Simulation summary

Crystal; Symmetry; System; Theory; Remark; Energy of substitution [eV]
rhombohedral LaRhSn2; R-3m, No. 166; Ag on the Rh site, 1 out of 8; GGA-PBEsol; -; 0.81
Zr2ZnSi; C2; Mo substituting for Zr (next to 3 Si and 4 Zn), 1 in 14; GGA-PBEsol; -; 1.34
monoclinic Ga3Al2As3Sb2; Cm, No. 8; Te on the As site (next to 1 Al and 3 Ga), 1 out of 9; PET-OMat-S (machine-learned potential); -; 0.26
stannite-type Ag2ZnSnS4; -; Mg on the Sn site, 1 out of 4; PET-OMat-S (machine-learned potential); -; -0.60
In7P2Sb5; P1; Te substituting for Sb (site 5 of 5), 1 in 10; GGA-PBEsol; doubtful; -0.05
monoclinic Ba2GaTe4; P21/m, No. 11; Bi on the Te site (site 2 of 3), 1 out of 16; PET-OMat-S (machine-learned potential); doubtful: the cells may differ in a second way, such as a distortion that only some of them made, so their differences needn't come from the stated change; 1.98
orthorhombic Sr2HgP2; Cmc21, No. 36; Te on the P site (8-fold site), 1 out of 12; r²SCAN; doubtful; -0.21
hexagonal WCo; P63/mmc, No. 194; Al on the Co site, 1 out of 18; SOGGA; -; -0.05
CrRuIr6; P4/mmm; Co substituting for Ir (site 1 of 2), 1 in 24; MACE-MPA-0 (machine-learned potential); -; 0.40
InTe-I; -; I on the Te site, 1 out of 16; DFT-LDA; doubtful: it includes the strain energy of another functional's geometry; -0.13
orthorhombic SiSe2; -; Cd on the Si site, 1 out of 12; r2SCAN+D3(BJ); -; 2.41
monoclinic Ba2LaTi3O9; P2/m, No. 10; Mo on the Ti site (site 2 of 2), 1 out of 6; r2SCAN+D3(BJ); -; 3.73
MgAl2Se4; I-4; I substituting for Se, 1 in 20; r2SCAN+rVV10; doubtful: it includes the strain energy of another functional's geometry; 2.56
orthorhombic CuMnZrS4; Imma, No. 74; N on the S site (next to 1 Cu, 1 Mn and 2 Zr), 1 out of 16; r²SCAN; -; 1.40
AlB2-type ZrB2; P6/mmm; Nb substituting for Zr, 1 in 8; rev-vdW-DF2; doubtful: it includes the strain energy of another functional's geometry; 0.91
tetragonal IrO2; P42/mnm, No. 136; Mn on the Ir site, 1 out of 8; r²SCAN; -; -2.94
CrPt9Ga2; P4/mmm; Si substituting for Ga, 1 in 8; r2SCAN+rVV10; doubtful: it includes the strain energy of another functional's geometry; 0.27
trigonal TaWGe; P31m, No. 157; vanadium on the Ta site, 1 out of 9; MACE-MPA-0 (machine-learned potential); -; 0.41
orthorhombic Cu2GeS2Se; Imm2, No. 44; Zn on the Cu site, 1 out of 10; HSE; -; -0.09
sphalerite (ZnS); -; Be on the Zn site, 1 out of 16; PET-OMat-S (machine-learned potential); -; -0.33
tetragonal Sr3Ni4Cu4; I-42m, No. 121; Cd on the Cu site, 1 out of 12; HSE; doubtful: it includes the strain energy of another functional's geometry; -0.31
triclinic BaCoP2O7; P-1, No. 2; Si on the P site (site 1 of 2), 1 out of 12; HSE; doubtful: it includes the strain energy of another functional's geometry; 1.31
A15 Nb3Sn; -; Ti on the Nb site, 1 out of 24; SevenNet-0 (machine-learned potential); -; -0.28
rock-salt GaTe; Fm-3m; Sn substituting for Ga, 1 in 27; GGA-PBEsol; -; 0.20
monoclinic CaY2Se4; P2/m, No. 10; Te on the Se site (5-fold site), 1 out of 16; rMS-RPBEl; doubtful: it includes the strain energy of another functional's geometry; 0.81
rhombohedral Pd3Ge4; R-3m, No. 166; Zn on the Pd site (next to 7 Ge and 1 Pd), 1 out of 12; BEEF-vdW; doubtful: it includes the strain energy of another functional's geometry; 1.03
In8P3As2Sb3; Cm; S substituting for P (site 1 of 3), 1 in 9; r2SCAN+D4; doubtful; -0.29
Pd3B; Pnma; Au substituting for Pd (14-fold site), 1 in 24; PET-OMat-S (machine-learned potential); -; 0.52
orthorhombic Sc4PdGa3; Pmm2, No. 25; Hf on the Sc site (next to 7 Ga), 1 out of 16; r2SCAN+SOC; doubtful: it includes the strain energy of another functional's geometry; 0.47
trigonal Pt5S8Se2; P-3m1, No. 164; As on the Se site, 1 out of 6; PET-OMat-S+D3(BJ) (machine-learned potential); -; 0.39
scheelite-type LuVO4; -; Gd on the Lu site, 1 out of 4; GGA-PBEsol; -; -0.07
Sc2BiSbTe6; P1; Cd substituting for Sc (site 2 of 2), 1 in 6; DFT-LDA; doubtful: it includes the strain energy of another functional's geometry; 3.11